At the r2SCAN on r2SCAN+rVV10 geometries level, the reaction Si-O + NH3 → Si-NH2 + H-O of one molecule with one Si-O bond in glassy Hf2Si2O5N2 (at one 1.59 Å bond picked as typical, with the attacked Si bonded to 4 O, and the leaving O to 1 Si and 1 Hf at an angle of 129° to the bond) (remark: barely checked against measurements; a learned potential made the glass; other bonds change too; probably about 0.2 eV too low, to judge by coupled cluster on molecules; the search is unsure in glasses with a metal; the highest of 2 saddles; includes the molecule's move from another atom, where it may react more easily; a higher saddle may lie on the way) shows an activation energy E_a from the lowest-energy pre-reaction state at the bond of 1.67 eV. At the HSE06-D3(BJ)//r2SCAN+rVV10 with a ωB97M-V cluster correction level, the reaction O-InMe2* + H2Se → O-InMe(SeH)* + CH4 (co-reactant's ligand exchange; following O-H* + InMe3 → O-InMe2* + CH4; the grafted In is bonded to one O and one OH of the surface) on α-cristobalite SiO2(101) slab with 4.9 single Si–OH groups per square nanometer of surface (1.63 nm² cell) (remark: r2SCAN+rVV10 missed its lab check on barriers) shows a transition-state energy above the adsorbed reactants of 0.87 eV, a ΔE_TS (vs. separated reactants) of 0.43 eV and a reverse barrier height measured from the adsorbed product state of 2.00 eV. According to r2SCAN+rVV10, the reaction OH* + H* → O* + H2(g) (elimination from an adsorbed fragment; the group's H leaves with the other site's H, and its O atom bonds to that site) at two neighbouring top atoms (Al-OH and Al-H) on H/AlN(0001), with the reaction site excluded from the H coverage (H on three top atoms in four, 1.00 nm² cell) (remark: not checked against measurements; the surface rearranged as it relaxed) has a forward barrier from the beginning of the reaction path of 0.73 eV and a reverse reaction barrier relative to the adsorbed product state of 0.39 eV. According to rev-vdW-DF2//r2SCAN+rVV10, the reaction Si(SiH3)4(g) → Si(SiH3)3* + SiH3* (dissociative adsorption; Si(SiH3)3 goes to the Ge adatom and SiH3 to the Ge rest atom) at an adatom and the nearest rest atom (bare Ge and bare Ge) on clean germanium (111) surface with a 2×2 array of adatoms (1.66 nm² cell) (remark: r2SCAN+rVV10 missed its lab check on barriers) has a transition-state energy relative to the adsorbed state of 0.64 eV, an energy of the transition state above the separated reactants of 0.08 eV, a backward reaction barrier of 1.36 eV and a max(E_j − E_i) over all states i and later states j of the reaction path of 0.64 eV. According to rev-vdW-DF2//r2SCAN+rVV10, the reaction Si-H* + Zr(MeCp)2Me(OMe) → Si-Zr(MeCp)2(OMe)* + CH4 (ligand exchange on a hydrogen-ended surface) on 2×1-reconstructed Si(100) surface with each dimer atom capped by a single hydrogen atom (1.18 nm² cell) (remark: not checked against measurements; crowded by its periodic images) has a transition-state energy above the adsorbed reactants of 1.15 eV, a ΔE_TS (vs. separated reactants) of 0.47 eV, a reverse barrier height measured from the adsorbed product state of 1.50 eV and an effective barrier with desorption included (largest climb from any state to a later one along the reaction path) of 1.15 eV. According to rev-vdW-DF2//r2SCAN+rVV10, the reaction SH* → S* + H* (decomposition of an adsorbed fragment; the group's H moves to a surface Sb atom that is three or more bonds from its site, and its S atom bonds to a surface Sb atom that is bonded to its site) at two bonded surface atoms (Ga-SH and Sb-H) on otherwise clean GaSb(110) surface (1.58 nm² cell) (remark: r2SCAN+rVV10 missed its lab check on barriers) has an E_a of 1.62 eV and a backward reaction barrier of 0.10 eV. At the ωB97M-V//r2SCAN+rVV10 level, the reaction O-H* + O-Ti(OiPr)3* → (O)2Ti(OiPr)2* + iPrOH (later ligand exchange; following O-H* + Ti(OiPr)4 → O-Ti(OiPr)3* + iPrOH; the grafted Ti is bonded to two O of the surface) on m-HfO2(-111) surface with mixed hydroxylation, 2.3 bridging and 2.3 terminal OH per nm² (1.31 nm² cell) (remark: r2SCAN+rVV10 missed its lab check on barriers; a higher saddle may lie on the way; a lower path may exist) shows an E_a of 1.55 eV, a reverse reaction barrier relative to the adsorbed product state of 0.02 eV and an overall reaction barrier, maximum energy rise from any state to a subsequent state, including product desorption of 3.03 eV. According to rev-vdW-DF2//r2SCAN+rVV10, the etch step (*N)SiF3 + HF(g) + HF(g) → *NH + HF(g) + SiF4(g) (HF breaking the last Si-N back bond, with a second HF as the proton's relay; once the site has reacted with 2 HF) on β-Si3N4(0001) with 6.0 OH and 6.0 NH per nm² (1.50 nm² cell) (remark: r2SCAN+rVV10 missed its lab check on barriers; the adsorbed state has already changed a bond; the surface is metastable, as it has a lower form) has an intrinsic activation barrier (referenced to the adsorbed reactants) of 1.45 eV. At the r2SCAN+rVV10 level, the etch step (*Ge)2(*SiH)Ge• + F2(g) → (*Ge)2(*SiH)GeF + F(g) (the dangling bond taking F from F2) on Si0.5Ge0.5(100)-(2×1), with one H on each dimer atom (1.22 nm² cell) (remark: this method missed its lab check on barriers; no saddle was found; one random arrangement of the alloy; semilocal DFT tends to lower or remove radicals' barriers) shows a forward barrier from the starting geometry of the path of 0.00 eV. According to HSE06-D3(BJ)//r2SCAN+rVV10, the reaction O-H* + O-Ta(NtBu)(NEt2)2* → (O)2Ta(NtBu)(NEt2)* + HNEt2 (later ligand exchange; following O-H* + Ta(NtBu)(NEt2)3 → O-Ta(NtBu)(NEt2)2* + HNEt2; the grafted Ta is bonded to one O and one OH of the surface) on hydroxylated hexagonal La2O3(0001), with 10.0 OH per nm² (1.20 nm² cell) (remark: r2SCAN+rVV10 missed its lab check on barriers; may be largely strain; other bonds change too) has an E_a of 0.46 eV and a reverse reaction barrier relative to the adsorbed product state of 0.24 eV. At the r2SCAN+rVV10 level, the reaction SiH2Cl* + H* → SiH2* + HCl(g) (elimination from an adsorbed fragment; the group's Cl leaves with the other site's H, and its Si atom bonds to that site) at the two atoms of one dimer (Si-SiH2Cl and Si-H) on 3C-SiC(001)-2×1 with H on all other surface sites (1.52 nm² cell) (remark: not checked against measurements; a higher saddle may lie on the way; other bonds change too) shows an E_a of 2.75 eV and a reverse reaction barrier relative to the adsorbed product state of 0.27 eV. At the HSE06-D3(BJ)//r2SCAN+rVV10 level, the etch step *Y + *OH + HF(g) → *Y-F + H2O(g) (HF turning OH into H2O; once the site has reacted with 1 HF) on pristine (111) facet of bixbyite-phase Y2O3 (1.94 nm² cell) (remark: not checked against measurements; a higher saddle may lie on the way; the barrier may be largely the molecule's release from another site) shows an intrinsic activation barrier (referenced to the adsorbed reactants) of 1.07 eV, a ΔE_TS vs. isolated reactants of -0.13 eV and an activation energy of the reverse reaction starting from the adsorbed products of 1.24 eV. At the ωB97M-V//r2SCAN+rVV10 level, the etch step *GaCl2 + HCl(g) → *GaCl2-Cl + H (on 1 P), where Cl is shared with Ga (HCl splitting its H-Cl bond; once the site has reacted with 2 HCl) on pristine GaP(110) surface (1.25 nm² cell) (remark: not checked against measurements) shows an E_act relative to an intermediate state of 1.24 eV, a ΔE_TS (relative to the separated reactants) of -0.03 eV and a reverse activation energy from an intermediate of 1.90 eV. At the HSE06-D3(BJ)//r2SCAN+rVV10 level, the reaction GeH4(g) → GeH3* + H* (dissociative adsorption; GeH3 goes to the In atom and H to the N atom) at two bonded surface atoms (bare In and bare N) on unpassivated clean InN(10-10) surface (1.61 nm² cell) (remark: r2SCAN+rVV10 missed its lab check on barriers; the saddle may be that of another motion) shows an activation energy referenced to an intermediate of 1.35 eV, an energy of the transition state above the separated reactants of -0.37 eV and a backward reaction barrier of 2.42 eV. According to RPBE//r2SCAN+rVV10, the etch step *InF3 + HF(g) → *InF3-F + H (on 1 O) (HF splitting its H-F bond) on bixbyite In2O3(111) with a fluorinated surface holding 10.1 F per nm² (at a site with one In that starts bonded to O at 2.09, O at 2.17, O at 2.29, F at 2.11, F at 2.16 and F at 2.24 Å, 1.78 nm² cell) (remark: not checked against measurements; a barrierless path may exist; a higher saddle may lie on the way; a lower path may exist; a surface atom is also pulled from its site; the surface has many forms, and lower ones may exist) has an intrinsic activation barrier (referenced to the adsorbed reactants) of 0.94 eV, a ΔE_TS vs. isolated reactants of 0.55 eV and a ΔE‡_rev of 0.52 eV. At the rev-vdW-DF2//r2SCAN+rVV10 level, the reaction NMe2* → MeN=CH2* + H* (ligand's decomposition on a metal; following HNMe2 → NMe2* + H) on Cu(111) clean surface (0.88 nm² cell) shows an E_a of 1.00 eV and a backward reaction barrier of 0.84 eV. According to ωB97M-V//r2SCAN+rVV10, the etch step (*C)2CH2 + H(g) → (*C)CH3 + *C• (H• breaking the C-C back bond; once the site has reacted with 1 H2) on diamond(100)-(2×1) surface whose dimer atoms each carry one H (1.01 nm² cell) (remark: r2SCAN+rVV10 missed its lab check on barriers; semilocal DFT tends to lower or remove radicals' barriers) has a ΔE‡ relative to the adsorbed state of 1.65 eV, a ΔE_TS (relative to the separated reactants) of 1.68 eV, a backward reaction barrier of 1.59 eV and a largest cumulative energy rise between any state and a later one on the reaction pathway of 1.68 eV. According to r2SCAN+rVV10, the reaction OH* + H* → H2O(g) (recombinative desorption) at an adatom and the nearest rest atom (N-H and Ga-OH) on otherwise H-capped (2×2) GaN(0001) bearing adatoms of nitrogen (1.05 nm² cell) (remark: this method missed its lab check on barriers; the saddle may be that of another motion) has an E_a of 2.60 eV. At the r2SCAN+rVV10 level, the etch step XeF2(g) → F (on 1 Ru) + XeF (on 2 Ru) (XeF2 breaking its Xe-F bond) on clean Ru(10-10) surface (0.92 nm² cell) (remark: not checked against measurements; no saddle was found; r2SCAN+rVV10's magnetism here may be an artefact) shows a barrier height measured from the initial state of the reaction path of 0.00 eV. According to r2SCAN+rVV10, the etch step *AlBr + HBr(g) → *AlBr-Br + H (on 1 Br) (HBr splitting its H-Br bond; once the site has reacted with 1 HBr) on clean a-Al2O3 surface (at a site with one Al that starts bonded to O at 1.71, O at 1.79, O at 1.82 and Br at 2.27 Å, 1.11 nm² cell) (remark: not checked against measurements; a lower path may exist; one patch of a glass that a learned potential made) has an intrinsic activation barrier (referenced to the adsorbed reactants) of 0.88 eV and a ΔE_TS vs. isolated reactants of 0.28 eV. At the HSE06-D3(BJ)//r2SCAN+rVV10 level, the reaction H2(g) + Cl* → H* + HCl(g) (exchange with a surface group; the molecule's H atom bonds to the surface group's Cl atom, and the rest of the molecule stays on the surface) at a surface Al atom on otherwise clean AlAs(110) surface (a neighbouring As bears H, 1.36 nm² cell) (remark: not checked against measurements; the products lie above the transition state; the saddle covers only part of the step) shows a transition-state energy relative to the adsorbed state of 0.91 eV, an energy of the transition state above the separated reactants of 0.71 eV and an overall reaction barrier, maximum energy rise from any state to a subsequent state, including product desorption of 1.77 eV. At the r2SCAN+rVV10 level, the reaction CH3* + H* → CH4(g) (recombinative desorption) at two bonded surface atoms (Ga-CH3 and P-H) on otherwise clean GaAs(110) surface (1.35 nm² cell) (remark: this method missed its lab check on barriers; a higher saddle may lie on the way) shows an E_a of 1.85 eV and a reverse reaction barrier relative to the adsorbed product state of 1.85 eV. At the RPBE//r2SCAN+rVV10 level, the etch step *Zn + *OH + HF(g) → *Zn-F + H2O(g) (HF turning OH into H2O) on hydroxylated wurtzite ZnO(10-10), with 3.0 terminal OH, 3.0 bridging OH and 3.0 H2O per nm² (1.34 nm² cell) (remark: not checked against measurements) shows an intrinsic activation barrier (referenced to the adsorbed reactants) of 0.29 eV, a ΔE_TS vs. isolated reactants of -0.26 eV, an activation energy of the reverse reaction starting from the adsorbed products of 0.42 eV and an effective barrier (largest energy rise from an earlier to a later state along the pathway, including desorption) of 0.29 eV. At the r2SCAN on r2SCAN+rVV10 geometries level, the reaction Si-H + HCl → Si-Cl + H2 of one molecule with one Si-H bond in hydrogenated amorphous silicon, with 10% H (modelled as H12Si108) (at one 1.49 Å bond picked for a low transition state, with the attacked Si bonded to H at 1.49, Si at 2.34, Si at 2.36 and Si at 2.37 Å, and the leaving H to 1 Si) (remark: barely checked against measurements; a learned potential made the glass; other bonds change too; probably about 0.2 eV too low, to judge by coupled cluster on molecules; the highest of 3 saddles; a higher saddle may lie on the way) shows an activation energy E_a from the lowest-energy pre-reaction state at the bond of 1.22 eV.